First-principles data

Within transition-state theory on rev-vdW-DF2//r2SCAN+rVV10, bis(cyclopentadienyl)dimethylhafnium adsorbed on a full inhibitor layer of bis(dimethylamino)dimethylsilane (bound by SiMe2(NMe2)2 → SiC4H12N* + C2H6N*; 1.3 per nm²) on W(110) (clean surface) (1.48 nm² periodic slab model) (remark: not checked against measurements; with estimated vibrations) is found to have a Arrhenius activation energy of molecular desorption (250 °C) of 0.52 eV, a log10 of the rate constant of molecular desorption in s⁻¹ (150 °C) of 11.6 and a log10 of the rate constant of molecular desorption in s⁻¹ (250 °C) of 12.8. Within transition-state theory on rev-vdW-DF2//r2SCAN+rVV10, bis(cyclopentadienyl)dimethylhafnium adsorbed on a full inhibitor layer of acetic acid (bound by AcOH + NH2* → C2H3O2* + NH3; 4.3 per nm²) on a-Si₃N₄ with an areal density of 4.3 per nm² for NH₂ and 4.3 per nm² for NH (1.16 nm² periodic slab model) (remark: not checked against measurements; one patch of a glass that a learned potential made; the slab has a lower form; with estimated vibrations) is found to have a Arrhenius activation energy of molecular desorption (250 °C) of 0.64 eV, a log10 of the rate constant of molecular desorption in s⁻¹ (150 °C) of 10.2, a log10 of the rate constant of molecular desorption in s⁻¹ (250 °C) of 11.7 and a log10 of the rate constant of molecular desorption in s⁻¹ (350 °C) of 12.6. Within transition-state theory on optB88-vdW//r2SCAN+rVV10, tetrakis(dimethylamido)zirconium adsorbed on a full inhibitor layer of aniline (bound by aniline → C6H6N* + ½ H2; 4.5 per nm²), less one molecule per cell, on pristine (100) surface of TiN (1.78 nm² periodic slab model) (remark: not checked against measurements; with estimated vibrations) is found to have a Arrhenius activation energy of molecular desorption (250 °C) of 0.88 eV, a log10 of the rate constant of molecular desorption in s⁻¹ (150 °C) of 8.5, a log10 of the rate constant of molecular desorption in s⁻¹ (250 °C) of 10.5 and a log10 of the rate constant of molecular desorption in s⁻¹ (350 °C) of 11.9. Within transition-state theory on HSE06-D3(BJ)//r2SCAN+rVV10, (1,3-cyclohexadiene)(p-cymene)ruthenium adsorbed on amorphous Al₂O₃ with 7.2 OH per 100 Å² of surface (1.11 nm² periodic slab model) (remark: not checked against measurements; includes a surface proton's move; one patch of a glass that a learned potential made; the slab has a lower form) is found to have a Arrhenius activation energy of molecular desorption (250 °C) of 1.29 eV, a log10 of the rate constant of molecular desorption in s⁻¹ (150 °C) of 3.0, a log10 of the rate constant of molecular desorption in s⁻¹ (250 °C) of 6.0, a log10 of the rate constant of molecular desorption in s⁻¹ (350 °C) of 8.0 and a log10 of the rate constant of molecular desorption in s⁻¹ (450 °C) of 9.4.